DFT results

When Sb diffusion along the Rh(111)/Al-terminated α-Al2O3(0001) coincidence interface (matched at 3:1 surface cells, rotated by 30°, Al2O3 strained by -2.2% and -2.2%) is calculated with DFT (r2SCAN) (remark: this method missed its lab check; an idealized interface; the cell's two interfaces act on each other across the thin layer), the migration energy of the Sb–vacancy pair on Rh sites along [-101] is 1.96 eV and the migration energy of the Sb–vacancy pair on Rh sites along [1-21] is 1.96 eV.